Formula; Space group; Case; Theory; Remark; Result
Ta5C2N3; Cm; neutral C vacancy (site 1 of 2), 30-atom cell; vdW-DF3-opt1; -; D(E) averaged from about 0.4 eV below to about 0.4 eV above EF 0.414 states/eV per atom
Hf₂ZrIrAu₂Al₃; Amm2, No. 38; Ti_Zr center, on 1 of 4 sublattice sites; HISS; -; D(E) averaged from about 0.4 eV below to about 0.4 eV above EF 0.368 states/eV per atom
Ga₃AlN₂As₂; Cm, No. 8; -; GGA-PBEsol; -; D(E) averaged from about 0.4 eV below to about 0.4 eV above EF 0.140 states/eV per atom
Nb₄WSi₃; I4/mcm, No. 140; -; HSE; -; D(E) averaged from about 0.4 eV below to about 0.4 eV above EF 0.454 states/eV per atom
TiIrSi; Pnma; neutral Ti-on-Ir antisite, 24-atom cell; HSE; doubtful: the average over energy may be far from the value at the Fermi level itself, and can even change the other way; D(E) averaged from about 0.4 eV below to about 0.4 eV above EF 0.401 states/eV per atom
TiHf₂TaSe₈; C2/m, No. 12; -; LDA; -; D(E) averaged from about 0.4 eV below to about 0.4 eV above EF 0.381 states/eV per atom
V₂Ir₃Al; P4/mmm, No. 123; Ga_Al center, on 1 of 4 sublattice sites; r²SCAN; -; D(E) averaged from about 0.4 eV below to about 0.4 eV above EF 0.740 states/eV per atom
Cu₂GeS₃; Imm2, No. 44; -; LDA; -; D(E) averaged from about 0.4 eV below to about 0.4 eV above EF 0.142 states/eV per atom
MgZrCo₄; F4̄3m, No. 216; Al_Mg center, on 1 of 4 sublattice sites; GGA-PBEsol; -; "D(E) averaged from about 0.4 eV below to about 0.4 eV above EF 1.220 states/eV per atom; DOS spin polarization near EF -40.00 %; largest atomic spin magnetic moment 0.870 μB"
Mg₂RuIn; Cmcm, No. 63; -; TM; -; D(E) averaged from about 0.4 eV below to about 0.4 eV above EF 0.567 states/eV per atom
CaMg₂Au₂; P4/mmm, No. 123; -; r²SCAN; -; D(E) averaged from about 0.4 eV below to about 0.4 eV above EF 0.433 states/eV per atom
Zr₂Nb₃Fe; R3̄m, No. 166; Sc_Nb center, x_Sc = 8.33%; GGA-PBEsol; -; D(E) averaged from about 0.4 eV below to about 0.4 eV above EF 0.951 states/eV per atom
HfWSi; Pnma, No. 62; Ir_W center, on 1 of 8 sublattice sites; OFR2; -; D(E) averaged from about 0.4 eV below to about 0.4 eV above EF 0.476 states/eV per atom
YPd9In2; P4/mmm; neutral O interstitial, 24-atom cell; r²SCAN; -; D(E) averaged from about 0.4 eV below to about 0.4 eV above EF 0.594 states/eV per atom
SrZn₂; P6₃/mmc, No. 194; Cd_Zn center (6-fold site), on 1 of 24 sublattice sites; BEEF-vdW; -; D(E) averaged from about 0.4 eV below to about 0.4 eV above EF 0.544 states/eV per atom
VPt7Ge2; I4/mmm; Hf substituting for V, 1 in 5; r2SCAN+rVV10; -; "D(E) averaged from about 0.4 eV below to about 0.4 eV above EF 0.462 states/eV per atom; DOS spin polarization near EF 27.42 %; total magnetic moment per cell 6.418 μB; largest atomic spin magnetic moment 1.690 μB"
WMoRuNi; Pmm2, No. 25; Ti_Mo center, on 1 of 8 sublattice sites; HSE; -; D(E) averaged from about 0.4 eV below to about 0.4 eV above EF 0.615 states/eV per atom
Ni₅Al; Cmmm, No. 65; -; GGA-PBEsol; -; "D(E) averaged from about 0.4 eV below to about 0.4 eV above EF 1.223 states/eV per atom; DOS spin polarization near EF -24.45 %; largest atomic spin magnetic moment 0.267 μB"
MgRhPdGa; F4̄3m, No. 216; neutral V_Mg center, periodic cell with 32 atoms; r2SCAN+D3(BJ); -; D(E) averaged from about 0.4 eV below to about 0.4 eV above EF 0.283 states/eV per atom
CuO; P4₂/mmc, No. 131; -; HSE; -; D(E) averaged from about 0.4 eV below to about 0.4 eV above EF 0.382 states/eV per atom
AgGa₂Al₅; C2/m, No. 12; neutral V_Ga center, periodic cell with 32 atoms; GGA-PBEsol; -; D(E) averaged from about 0.4 eV below to about 0.4 eV above EF 0.370 states/eV per atom
Ta₇VC₈; P1̄, No. 2; Si_C center (site 4 of 4), on 1 of 16 sublattice sites; r²SCAN; -; D(E) averaged from about 0.4 eV below to about 0.4 eV above EF 0.322 states/eV per atom
Nb₅B₂As; Fmmm, No. 69; neutral Hᵢ center, periodic cell with 32 atoms; GGA-PBEsol; -; D(E) averaged from about 0.4 eV below to about 0.4 eV above EF 0.321 states/eV per atom
Hf₂TiSe₃Te₃; P3m1, No. 156; neutral V_Te center (site 3 of 3), periodic cell with 36 atoms; r2SCAN+D3(BJ)-ATM; -; D(E) averaged from about 0.4 eV below to about 0.4 eV above EF 0.350 states/eV per atom
W2Ir5Pt; Amm2; Rh substituting for Ir (site 2 of 3), 1 in 20; r2SCAN+SOC; -; D(E) averaged from about 0.4 eV below to about 0.4 eV above EF 0.656 states/eV per atom
Nb₂RhS₆; -; neutral V_Rh center in a sheet, periodic cell with 45 atoms; mBEEF; -; D(E) averaged from about 0.4 eV below to about 0.4 eV above EF 0.351 states/eV per atom
Nb; Im-3m; Al substituting for Nb, 1 in 32; vdW-DF3-opt1; -; D(E) averaged from about 0.4 eV below to about 0.4 eV above EF 1.284 states/eV per atom
Sc₃PTe; P1̄, No. 2; neutral V_Sc center (site 1 of 3), periodic cell with 30 atoms; r2SCAN+D3(BJ); -; D(E) averaged from about 0.4 eV below to about 0.4 eV above EF 0.698 states/eV per atom
Rh₂AgSe₄; I4₁/amd, No. 141; neutral Rh_Ag center, periodic cell with 28 atoms; HSE12; -; D(E) averaged from about 0.4 eV below to about 0.4 eV above EF 0.284 states/eV per atom
MnAl₁₁Au; Cm, No. 8; -; TM; -; D(E) averaged from about 0.4 eV below to about 0.4 eV above EF 0.439 states/eV per atom
Mg₂Y₂Rh₄SnSi₃; Cm, No. 8; -; BEEF-vdW; -; D(E) averaged from about 0.4 eV below to about 0.4 eV above EF 0.471 states/eV per atom
Zr₂VCo₂Cu; C2/m, No. 12; -; LAK; -; D(E) averaged from about 0.4 eV below to about 0.4 eV above EF 0.963 states/eV per atom